{"formula": "unsupported (110) nanosheet comprising 4 cationic layers of orthorhombic Pbcn-ZrO2", "case": "indexing cell 5.0 Å × 5.6 Å × 5.2 Å, H2O uptake of 3 per 39 Å² per side", "xc": "one-shot HSE06 on r²SCAN+rVV10 orbitals and geometries", "remark": "not checked against measurements; the Pbcn crystal isn't quite a minimum; it may have no barrier to the lower form; only metastable", "relative energy (references: bulk monoclinic P21/c and free H2O, 0 K) [meV per cation]": 49.5}
{"formula": "a free-standing (101) film of 6 cation layers cut from tetragonal (P42/nmc) HfO2", "case": "indexed on a 3.6 × 3.6 × 5.2 Å cell, with 2 H2O taken up on each face per 45 Å² cell", "xc": "PBEsol on r²SCAN+rVV10 geometries", "remark": "not checked against measurements", "relative energy (references: bulk monoclinic P21/c and free H2O, 0 K) [meV per cation]": 178.5, "bulk energy difference ΔE, parent phase minus monoclinic (P21/c) phase [meV per cation]": 134.8}
{"formula": "free-standing Hf0.5Zr0.5O2 slab (parent phase: monoclinic P21/c, orientation: (110), cation layers: 8)", "case": "alternating Hf and Zr planes, 4 H2O adsorbed per 38 Å² cell on each surface", "xc": "PBEsol on r²SCAN+rVV10 geometries", "remark": "not checked against measurements", "relative energy (references: bulk monoclinic P21/c and free H2O, 0 K) [meV per cation]": -209.5, "bulk energy difference ΔE, parent phase minus monoclinic (P21/c) phase [meV per cation]": 0.1}